DFT results

With r²SCAN+rVV10, we obtain for Cl/Au(111) with 4.6 Cl atoms nm⁻² adsorbed on the originally clean surface (0.87 nm² cell) (remark: this method missed its lab check on level shifts) a work function of 5.97 eV and a shift in work function (ΔΦ) caused by the surface modification of 0.70 eV. With r²SCAN+rVV10//rev-vdW-DF2, we obtain for the reaction Co(iPr-dad)2* → Co(iPr-dad)* + iPr-dad* on Si-terminated CoSi2(111) precovered with 16.1 Si per nm² (1.49 nm² cell, iPr-dad: 1,4-diisopropyl-1,4-diazabutadiene) (remark: the same calculation in rev-vdW-DF2 missed its lab check on clean surfaces' barriers; the surface itself rearranges; only an estimate, as no saddle converged) an activation barrier relative to the adsorbed reactant of 1.64 eV and an energy of the activated complex relative to the reactant in the gas phase of -0.03 eV. Calculations on CHCHCHCHCCHCH* → CHCHCCHCHCHC* + H* on Rh(100) with optB88-vdW//rev-vdW-DF2 (remark: not checked against measurements) yield a ΔE of reaction with adsorbates at infinite separation of -0.06 eV. With r²SCAN+rVV10, we obtain for a short-circuited RuAl(110)/Hf₀.₅Zr₀.₅O₂(001)/RuAl(110) capacitor with a ferroelectric Pca2_1 film (8 cation planes thick, ordered alloy, CsCl-type RuAl strained to fit the film, abrupt single-domain model, polarization counted from cubic fluorite, with 1/2 H added for each outermost cation at its top interface, polarized toward the top interface) (remark: not checked against measurements) a Δ(E_CBM − EF) at the top interface relative to the stoichiometric termination of 0.22 eV. With HSE06 on r²SCAN+rVV10 geometries, we obtain for (Ba, W)-codoped t-ZrO₂ (P42/nmc) with dopants on 3.12% and 3.12% of cation sites, respectively (stress-free, one quasi-random Zr30BaWO64 cell) (remark: not checked against measurements) a calculated band-gap energy (counting any defect levels) of 4.31 eV. Calculations on a surface Co atom (bonded to 9 Co, and to Al of the adsorbate; level with the adsorbate-free surface's top heavy atom; one of 3 alike) beside the adsorbed product of the step AlMe* → Al* + Me* (earlier: AlMe3 monomer dissociates at its bond to Me, then the fragment gives Me to the face) on clean Co(0001) (coverage 1.19 per nm²) with PBEsol ΔSCF on r²SCAN+rVV10 geometries (remark: its lab check passed, but had no case like this; the product may have lower forms; about the mean of a spin-split line) yield a Co 2p3/2 CLS relative to the substrate component of -0.10 eV. Calculations on a surface O atom (bonded to Ti, and to Al of the adsorbate; accepting an H bond from O; 0.1 Å below the adsorbate-free surface's top heavy atom) beside the adsorbed product of the step O-H* + AlMe3 → O-AlMe2* + CH4 on hydroxylated anatase TiO₂(001) surface (4.7 terminal OH/nm²) (coverage 0.78 per nm²) with r²SCAN on r²SCAN+rVV10 geometries (remark: the real surface's full reconstruction is left out; the product may have lower forms) yield a ground-state q_Bader(O) of -1.27 e and a final-state Bader charge of O, including the core-hole charge of -0.79 e. Calculations on interstitial C in monoclinic ZrO2 [P21/c] (net spin 1 μB at charge +3 and 0 μB at charge +2, in a metastable form at charge +2) with HSE06 (remark: one charge is never the lowest (negative U); such barriers missed their lab check, and real ones can be far lower) yield a ΔEb for electron capture, q = +3 (classical, from potential energy curves along the configuration coordinate) of 0.24 eV and an Eb (Marcus), electron capture, q = +3 of 0.13 eV. With rev-vdW-DF2, we obtain for one Hf adatom on pristine θ-TaN(0001) with Ta termination a nearest Ta neighbor distance in the transition-state geometry of the most favorable hop of 2.74 Å, an adatom height at the transition state of the easiest hop, relative to the clean surface's outermost atom of 2.21 Å, a Bader partial charge at the lowest-barrier hop's transition state of 0.36 e and an unsigned Hirshfeld spin moment of the adatom in the transition state for the easiest hop of 0.71 μ_B. With PBEsol on HSE06 geometries, we obtain for Cu incorporated on the Zn sublattice complexed with S incorporated on the O sublattice in ZnO (charge 0, spin 1/2, about Cs symmetry, nucleus: Cu with 3 O at 1.91 to 2.12 Å and 1 S at 2.22 Å, part of the defect and with the most spin) (remark: transition-metal guests' couplings missed their lab check; the orbital term is left out, and may be large) an axial hyperfine parameter b of copper-63 (A∥ = a_iso + 2b) of -174 MHz. Calculations on the gas-phase protolysis MoHCp(CO)3 + HCl → MoHCl(CO)3 + CpH with transition-state theory with Eckart tunneling on ωB97M-V//ωB97X-D3(BJ) (remark: this method missed its lab check on rates) yield a log10 k at 100 °C (high-pressure limit, k in cm³ molecule⁻¹ s⁻¹) of -35.1, a log10 k at 200 °C (high-pressure limit, k in cm³ molecule⁻¹ s⁻¹) of -30.4, a log10 k at 300 °C (high-pressure limit, k in cm³ molecule⁻¹ s⁻¹) of -27.3 and a log10 k at 400 °C (high-pressure limit, k in cm³ molecule⁻¹ s⁻¹) of -25.1. With HISS, we obtain for a Ga-on-Sb antisite defect in GaSb (net spin 1 μB at charge -1 and 0 μB at charge -2) (remark: such barriers missed their lab check, and real ones can be far lower) a ΔEb for electron capture, q = -1 (classical, from potential energy curves along the configuration coordinate) of 0.28 eV. With optB88-vdW//rev-vdW-DF2, we obtain for CH₃OH* dissociation to CH₂OH* + H* on CO/Ru(0001) with 5.9 CO species/nm² (1.02 nm² cell) (remark: the same calculation in rev-vdW-DF2 missed its lab check on clean surfaces' barriers; any barrier to entering the layer is left out) an energy of the activated complex relative to the reactant in the gas phase of -0.16 eV. Calculations on the band of the antisymmetric deformation of CH3 bonded to Si (4 modes per cell) at the reacting site after the step O-H* + SiMe3(NC4H8) → O-SiMe2(NC4H8)* + CH4 on amorphous SiO2 with 4.1 OH per nm² (1.5 nm² cell) with r²SCAN+rVV10 (remark: such values missed their lab check in r2SCAN+rVV10; one small patch, and a learned potential made the glass; the product may have lower forms) yield a harmonic frequency ω of the band's lowest-frequency mode of 1427 cm-1 and a highest harmonic frequency in the band of 1448 cm-1. With r2SCAN, we obtain for N on O's site next to Ta on Hf's site in monoclinic HfO2 [P21/c] (charge 0, on the O site with 4 Hf at 2.14 to 2.25 Å) an average Bader charge of 2 O atoms 2.2 Å from the defect center (lower-valued of 2 types at that distance) of -1.33 e, a Bader charge of one O atom 2.2 Å from the defect center (higher value of the 2 types at that distance) of -1.26 e, a Bader charge of one O atom 2.6 Å from the defect center of -1.26 e, a Bader charge of one Hf atom 2.6 Å from the defect center of 2.61 e, a Bader charge of one O atom 2.7 Å from the defect center of -1.33 e and a Bader charge of one Hf atom 2.7 Å from the defect center of 2.62 e. Calculations on N incorporated on the C sublattice complexed with O incorporated on the C sublattice in 4H-SiC (on the hexagonal site of C and the quasi-cubic site of C, net spin 0 μB at charge +1 and 1 μB at charge 0, in a metastable form at charge +1) with HSE06 (remark: one charge is never the lowest (negative U); such energies were too low in their lab check) yield an E_opt (vertical), electron photoionization to the conduction band from charge 0 of 1.21 eV and a classical (Franck-Condon) emission energy for radiative hole capture at charge 0 of 1.93 eV. Calculations on the reaction SiH2Cl2 → SiH2Cl* + Cl* (dissociative adsorption) on bare α-Al2O3(0001) (1.37 nm² cell) with HSE06-D3(BJ)//r²SCAN+rVV10 (remark: r2SCAN+rVV10 missed its lab check on barriers) yield a ΔE‡ relative to the adsorbed reactants of 0.21 eV, a ΔE‡ relative to separated reactants of -0.88 eV and a reverse barrier height of 1.14 eV. With r²SCAN ΔSCF, we obtain for a Ga atom (with a share of the trapped electrons; neighbours O at 1.87 and 1.92 Å; H at 1.69 Å; nearest metal Ga at 2.47 Å; 1.69 Å from the defect) at an O vacancy with one H 2.8 Å away (charge -1; as H on metal; the missing O was bonded to 3 Ga; the metals nearest to the vacant site are Ga at 1.5 Å, Ga at 1.7 Å, Ga at 2.2 Å, Ga at 3.2 Å and Ga at 3.3 Å) in a-In-Ga-O (cation ratio In:Ga = 1:5) (remark: not checked against measurements; a learned potential made the glass; metals trap two of the electrons, and in HSE06 such forms are almost never as stable as charge +1; without the cell's charged background, about 0.2 eV higher per unit of positive charge) a core-electron binding energy shift ΔCEBE of Ga 2p from the Ga mean in the defect-free film of -0.46 eV. Calculations on C replacing Si near the interface between nitrided SiO₂ and the 4H-SiC(11-20) substrate (2.3 Å into the 4H-SiC from interface 1) with TASK (remark: one site in one model; a metastable level in HSE06; the same calculation in HSE06 missed its lab check) yield a (0/-1) charge transition level above the VBM of 4H-SiC of 2.85 eV. With r2SCAN, we obtain for O diffusion along the coincidence interface of Ru(0001) with O-terminated α-quartz SiO2(0001) (matched at 13:4 surface cells, rotated by 13.9°, SiO2 strained by -0.9% and -0.9%) (remark: this method missed its lab check; an idealized interface; some host atoms leave their sites in the lowest form; may depend on the cell's width) an Em of interstitial O along [2-1-10] of 2.35 eV and an Em of interstitial O along [01-10] of 2.35 eV. With LAK on r²SCAN geometries, we obtain for an In atom (bonded to 6 O; 2.54 Å from the defect) at interstitial H (charge +1; as a hydroxyl; nearest metals In at 2.5 Å, In at 2.6 Å, In at 2.7 Å, In at 2.8 Å and In at 2.9 Å) in amorphous In2O3 (remark: such values missed their lab check, which had only other elements; a learned potential made the glass) a quadrupole coupling constant C_Q of ¹¹⁵In of 154 MHz. Calculations on the reaction As-As + HF → As-F + H-As of one molecule with one As-As bond in amorphous As2Se3 (at one 2.57 Å bond picked for a low product, with the attacked As bonded to 2 Se and 1 As, and the leaving As to 2 Se and 1 As at angles of 97° and 98° to the bond) with transition-state theory on r²SCAN+rVV10 (remark: not checked against measurements; a learned potential made the glass; other bonds change too; a higher saddle may lie on the way; no tunnelling or back reaction) yield a log10 of the frequency factor in s⁻¹ at 25 °C, zero-point term included of 13.8, a log10 of the reaction rate constant k in s⁻¹ at 400 °C, starting from the molecular precursor state beside the bond of -0.4, a common logarithm of the rate per bond in s⁻¹ at sorption equilibrium with 1 bar of gas at 400 °C of -4.9, a log10 of the frequency factor in s⁻¹ at 400 °C, zero-point term included of 13.0, a log10 of the reaction rate constant k in s⁻¹ at 900 °C, starting from the molecular precursor state beside the bond of 5.0 and a common logarithm of the rate per bond in s⁻¹ at sorption equilibrium with 1 bar of gas at 900 °C of -0.3. Calculations on one nitrogen atom introduced into the amorphous Ir₄₅Ta₅₅ structure (in one cell, at the most stable site, with nearby atoms Ta 2.08, Ta 2.12, Ta 2.18, Ta 2.23, Ta 2.31, Ta 2.48 Å away, without zero-point energy) with RPBE on rescaled r²SCAN geometries (remark: not checked against measurements; a learned potential made the glass) yield an E_sol (most stable site, per atom, vs. N₂ gas) of -2.12 eV. Calculations on Ir incorporated on the Ti sublattice in antiferrodistortive SrTiO₃ (charge +2, spin 3/2, about C1 symmetry, nucleus: Ir with 6 O at 1.89 to 1.92 Å, part of the defect and with the most spin) with PBEsol on HSE06 geometries (remark: transition-metal guests' couplings missed their lab check; some of the distortion may be the host's own; the orbital term is left out, and may be large; the isotropic part lacks core polarization) yield an anisotropic ¹⁹³Ir hyperfine constant b (A∥ = a + 2b) of 0.07 MHz. With r²SCAN+rVV10, we obtain for the band of the antisymmetric deformation of CH3 bonded to O (4 modes per cell) at the reacting site after the step N-H* + Si(nPr)(OMe)3 → N-Si(nPr)(OMe)2* + MeOH on (0001) surface of β-Si₃N₄ bearing 6.0 NH₂ and 6.0 NH per square nanometer (1.5 nm² cell) (remark: such values missed their lab check in r2SCAN+rVV10; the product may have lower forms) a harmonic vibrational frequency (intensity-weighted average) of 1486 cm-1 and a harmonic frequency of the deuterated isotopologue (D replacing H) of 1072 cm-1. With HSE06//r²SCAN+rVV10, we obtain for the reaction 1/2 I2(g) → I(surface) on clean p(2×2)-reconstructed Si(100) surface with asymmetric (buckled) dimers after uptake of 1.7 I atoms/nm² (1.18 nm² cell) (remark: r2SCAN+rVV10 missed its lab check on metals) an integral reaction energy at this coverage, averaged from zero coverage of -1.84 eV. Calculations on the Sn(CH₃)(OH)₃ + H₂O → Sn(OH)₄ + CH₄ TS (protolysis, gas phase) (singlet path) with ωB97X-D3(BJ) yield an imaginary frequency ν‡ (absolute value) of 1448 cm-1 and a net Hirshfeld charge on the first reactant moiety of 0.04 e. Calculations on Al on Mg's site in MgZn7Se8 [F-43m] (an ordered alloy) with r2SCAN yield a Q_Bader(Al), q = +1 of 2.25 e. Calculations on single CH₄ on free-standing 1L h-BN (one molecule) with a 13-atom vacancy of the three hexagons about one B, each of the 9 rim atoms bonded to one H (at the transition state for passing through) with r²SCAN+rVV10 yield a maximum atomic displacement in the sheet of 0.60 Å, a sheet distortion energy ΔE_dist of 0.00 eV and a total magnetic moment of 0.00 μ_B. With RPBE//rev-vdW-DF2, we obtain for the reaction NH₃* + Br* → NH₂* + HBr* on Si-terminated Mo₅Si₃(110) (remark: not checked against measurements) a ΔE of reaction with adsorbates at infinite separation of 1.07 eV. With r²SCAN on HSE06 geometries, we obtain for Y incorporated on the Sn sublattice in rutile SnO₂ (charge 0, spin 1/2, about Cs symmetry, nucleus: Y with 6 O at 2.13 to 2.38 Å, part of the defect, 2.38 Å from the atom with the most spin) (remark: the isotropic part lacks core polarization) a ⁸⁹Y isotropic hyperfine coupling constant of 4.12 MHz and a ⁸⁹Y uniaxial hyperfine constant (A∥ − a_iso)/2 of 0.20 MHz. Calculations on Au incorporated on the Hf sublattice in HfZrO₄ [Pc, no. 7] (polar orthorhombic phase, Hf and Zr in alternate (001) planes, charge -2, spin 1/2, about C1 symmetry, nucleus: Au with 4 O at 2.09 to 2.24 Å, part of the defect and with the most spin) with PBEsol on HSE06 geometries yield a N↑ − N↓ in the atom's Voronoi cell of 0.490 electrons.